When interstitial H next to interstitial O in 4H-SiC (space group P63mc) (4H polytype, charge +1, Cs symmetry) is calculated with r²SCAN, the d(H–C) at the defect is 1.089 Å, the d(O–C) at the defect is 1.417 Å and the net μ_spin is 0 Bohr magnetons.